When tin adatom on a free-standing trigonal-prismatic (2H) MoS$_2$ monolayer is calculated with HSE06 (remark: such values missed their lab check), the charge-state transition level (2+/+) referenced to the VBM is 0.18 eV, the charge-state transition level (2+/+) under the CBM is 2.04 eV, the ε(+2/+1) − E$_{vac}$ is -6.19 eV, the charge-state transition level (+/0) referenced to the VBM is 1.31 eV, the charge-state transition level (+/0) under the CBM is 0.91 eV and the ε(+1/0) − E$_{vac}$ is -5.06 eV.
When Mn on Si's site in 4H-SiC (P63mc) (on the hexagonal site of Si, net spin 4 μB at charge -1 and 5 μB at charge -2) is calculated with DD-r2SCAN, the charge-state transition level (-/2-) referenced to the VBM is 2.24 eV and the charge-state transition level (-/2-) under the CBM is 1.27 eV.
We ran HSE06 on N on O's site in amorphous In-Ga oxide (In:Ga = 3:1) (at an O site originally bonded to Ga at 2.01 Å, In at 2.07 Å, In at 2.08 Å, In at 2.28 Å) (remark: a learned potential made the glass; not checked against measurements, and a related check on crystals missed; one site in one model) and found that its charge-state transition level (+/-) referenced to the VBM is 1.61 eV.
We ran DD-r2SCAN on interstitial Co in alpha-Al2O3 (R-3c) (net spin 1 μB at charge 0 and 0 μB at charge -1) (remark: one charge is never the lowest (negative U)) and found that its charge-state transition level (0/-) referenced to the VBM is 8.88 eV and its charge-state transition level (0/-) under the CBM is 1.27 eV.
When a phosphorus interstitial (P$_{\mathrm{i}}$) in InP (energetically preferred configuration in each charge state) is calculated with DD-r2SCAN, the charge-state transition level (0/-) referenced to the VBM is 1.32 eV, the linear pressure coefficient of ε(0/-1) − E$_{VBM}$ is 1 meV/GPa and the ∂(E$_{CBM}$ − ε(0/-1))/∂P is 87 meV/GPa.
We ran r2SCAN on a ruthenium dopant on a gallium site (Ru$_{\mathrm{Ga}}$) in GaN (N↑ − N↓ equivalent to 0 μB at q = +1 and 1 μB at q = 0) (remark: this method missed its lab check) and found that its charge-state transition level (+/0) referenced to the VBM is 1.98 eV and its charge-state transition level (+/0) under the CBM is 0.38 eV.
When a carbon interstitial (C$_{\mathrm{i}}$) in tetragonal rutile SnO$_2$ is calculated with r2SCAN with HSE06 band edges + a hydrogenic model with r2SCAN's band mass (remark: a lower state may be missing; a charge may not be stable; the host's gap may be too narrow), the charge-state transition level (2+/+) referenced to the VBM is 2.75 eV and the charge-state transition level (2+/+) under the CBM is 0.10 eV.
We ran DD-RSH-CAM on a ruthenium dopant on a titanium site (Ru$_{\mathrm{Ti}}$) in rutile (TiO$_2$) (remark: less sure for a partly filled d or f shell) and found that its charge-state transition level (+/0) referenced to the VBM is 1.85 eV, its charge-state transition level (+/0) under the CBM is 2.22 eV, its charge-state transition level (0/-) referenced to the VBM is 2.45 eV, its charge-state transition level (0/-) under the CBM is 1.63 eV, its charge-state transition level (-/2-) referenced to the VBM is 3.17 eV and its charge-state transition level (-/2-) under the CBM is 0.90 eV.
We ran HSE06 on a hydrogen substitutional (H$_{\mathrm{Si}}$) in Si (remark: a charge may not be stable; this method missed its lab check) and found that its charge-state transition level (-/2-) referenced to the VBM is 1.10 eV and its charge-state transition level (-/2-) under the CBM is 0.04 eV.
When a ruthenium dopant on an yttrium site (Ru$_{\mathrm{Y}}$) in YAl$_3$N$_4$ (Cm) (ordered phase of the alloy) is calculated with DD-RSH-CAM (remark: less sure for a partly filled d or f shell), the charge-state transition level (2+/+) referenced to the VBM is 1.45 eV, the charge-state transition level (2+/+) under the CBM is 2.82 eV, the charge-state transition level (+/0) referenced to the VBM is 2.53 eV, the charge-state transition level (+/0) under the CBM is 1.74 eV, the charge-state transition level (0/-) referenced to the VBM is 3.21 eV and the charge-state transition level (0/-) under the CBM is 1.05 eV.
When Si on W's site in free-standing monolayer WSi2N4 is calculated with r2SCAN+rVV10 (remark: such values missed their lab check), the charge-state transition level (-/2-) referenced to the VBM is 1.80 eV, the charge-state transition level (-/2-) under the CBM is 0.44 eV and the ε(-1/-2) − E$_{vac}$ is -3.42 eV.
When a carbon dopant on an oxygen site (C$_{\mathrm{O}}$) in baddeleyite-type HfO$_2$ (Wyckoff position 4e, coordinated by 3 Hf and 1 O at an average distance of 2.19 Å) is calculated with r2SCAN with HSE06 band edges (remark: the host's gap may be too narrow), the charge-state transition level (+/0) referenced to the VBM is 2.88 eV, the charge-state transition level (+/0) under the CBM is 2.81 eV, the charge-state transition level (0/-) referenced to the VBM is 3.14 eV, the charge-state transition level (0/-) under the CBM is 2.54 eV, the charge-state transition level (-/2-) referenced to the VBM is 3.56 eV and the charge-state transition level (-/2-) under the CBM is 2.13 eV.
We ran HSE06 on a hydrogen interstitial neighboring a lithium dopant on a zinc site (H$_{\mathrm{i}}$–Li$_{\mathrm{Zn}}$) in InGaZnO$_4$ (P2/m) (ordered cations, ground-state configuration in each charge state) (remark: not checked against measurements) and found that its charge-state transition level (+/0) referenced to the VBM is 0.19 eV, its linear pressure coefficient of ε(+1/0) − E$_{VBM}$ is -21 meV/GPa and its ∂(E$_{CBM}$ − ε(+1/0))/∂P is 44 meV/GPa.
We ran DD-RSH-CAM on Li on Ca's site in CaF2 (Fm-3m) (remark: the carriers may be the host's own; a charge may not be stable; the host's gap may be too wide; this method missed its lab check) and found that its charge-state transition level (+/0) referenced to the VBM is 3.37 eV and its charge-state transition level (+/0) under the CBM is 9.98 eV.
We ran DD-RSH-CAM on a germanium dopant on a hafnium site (Ge$_{\mathrm{Hf}}$) in 1T-HfS$_2$ (P$\bar{3}$m1) (remark: a charge may not be stable) and found that its charge-state transition level (2+/0) referenced to the VBM is 0.21 eV, its charge-state transition level (2+/0) under the CBM is 1.83 eV, its charge-state transition level (0/-) referenced to the VBM is 1.36 eV, its charge-state transition level (0/-) under the CBM is 0.68 eV, its charge-state transition level (-/2-) referenced to the VBM is 1.43 eV and its charge-state transition level (-/2-) under the CBM is 0.61 eV.
We ran DD-r2SCAN on a sulfur dopant on an oxygen site (S$_{\mathrm{O}}$) in MgO (energetically preferred configuration in each charge state) (remark: not checked against measurements) and found that its charge-state transition level (+/0) referenced to the VBM is 1.53 eV, its linear pressure coefficient of ε(+1/0) − E$_{VBM}$ is 5 meV/GPa and its ∂(E$_{CBM}$ − ε(+1/0))/∂P is 59 meV/GPa.
We ran r2SCAN with HSE06 band edges on a platinum dopant on a zirconium site (Pt$_{\mathrm{Zr}}$) in ZrO$_2$ (P4$_2$/nmc) (remark: spin-orbit coupling matters here, and is left out; less sure for a partly filled d or f shell; a charge may not be stable; the host's gap may be too narrow) and found that its charge-state transition level (5+/4+) referenced to the VBM is 0.66 eV, its charge-state transition level (5+/4+) under the CBM is 5.04 eV, its charge-state transition level (4+/3+) referenced to the VBM is 0.83 eV and its charge-state transition level (4+/3+) under the CBM is 4.87 eV.
When Zn on Si's site in beta-Si3N4 (P63/m) (net spin 1 μB at charge +1 and 2 μB at charge 0) is calculated with r2SCAN (remark: the spin is unsure; one charge would lose its carrier to a band; this method missed its lab check), the charge-state transition level (+/0) referenced to the VBM is -0.79 eV and the charge-state transition level (+/0) under the CBM is 5.78 eV.
When tin adatom on a free-standing trigonal-prismatic (2H) WS$_2$ monolayer is calculated with dielectric-dependent range-separated hybrid r2SCAN (remark: such values missed their lab check), the charge-state transition level (2+/+) referenced to the VBM is 0.12 eV, the charge-state transition level (2+/+) under the CBM is 2.81 eV, the ε(+2/+1) − E$_{vac}$ is -6.31 eV, the charge-state transition level (+/0) referenced to the VBM is 1.33 eV, the charge-state transition level (+/0) under the CBM is 1.59 eV and the ε(+1/0) − E$_{vac}$ is -5.10 eV.
We ran HSE06 + a hydrogenic model with r2SCAN's band mass on a boron interstitial (B$_{\mathrm{i}}$) in tetragonal perovskite BaTiO$_3$ (remark: the perfect host is probably unstable at 0 K; a lower state may be missing; the host's gap is unsure; this method missed its lab check) and found that its charge-state transition level (3+/2+) referenced to the VBM is 3.37 eV, its charge-state transition level (3+/2+) under the CBM is 0.00 eV, its charge-state transition level (2+/+) referenced to the VBM is 3.37 eV, its charge-state transition level (2+/+) under the CBM is 0.00 eV, its charge-state transition level (+/0) referenced to the VBM is 3.37 eV and its charge-state transition level (+/0) under the CBM is 0.00 eV.
When a bismuth dopant on a silicon site (Bi$_{\mathrm{Si}}$) in sinoite (Si$_2$ON$_2$) is calculated with HSE06 (remark: spin-orbit coupling matters here, and is left out; the host's gap may be too narrow; this method missed its lab check), the charge-state transition level (3-/4-) referenced to the VBM is 5.75 eV and the charge-state transition level (3-/4-) under the CBM is 0.84 eV.
We ran DD-RSH-CAM on a magnesium dopant on a niobium site (Mg$_{\mathrm{Nb}}$) in B-Nb$_2$O$_5$ (C2/c) and found that its charge-state transition level (-/2-) referenced to the VBM is 1.70 eV, its charge-state transition level (-/2-) under the CBM is 3.27 eV, its charge-state transition level (2-/3-) referenced to the VBM is 2.28 eV and its charge-state transition level (2-/3-) under the CBM is 2.69 eV.
We ran r2SCAN on interstitial O in amorphous In-Ga-Zn oxide (In:Ga:Zn = 2:3:1) (at a site where it rests at charge 0 as a peroxide ion, with O bonded to In at 2.11 Å, In at 2.17 Å, and O bonded to In at 2.12 Å, In at 2.12 Å) (remark: a learned potential made the glass; not checked against measurements, and a related check on crystals missed; one site in one model) and found that its charge-state transition level (0/2-) referenced to the VBM is 0.26 eV.
We ran r2SCAN+rVV10 with HSE06 band edges on a hydrogen dopant on a sulfur site (H$_{\mathrm{S}}$) in wurtzite CdS (P6$_3$mc) (remark: this method missed its lab check) and found that its charge-state transition level (+/-) referenced to the VBM is 2.01 eV and its charge-state transition level (+/-) under the CBM is 0.22 eV.